1. PtZnIn(110) in No. 216, 6.5 Å film: DFT (PBEsol) mean density of states in a window of roughly ±0.2 eV centred on EF 0.494 states/eV per atom
2. Co₂Cu₃Al₂(11-20) in No. 160, 6.5 Å film: r2SCAN+rVV10 mean density of states in a window of roughly ±0.2 eV centred on EF 0.437 states/eV per atom, maximum spin magnetic moment on a single atom 2.111 μB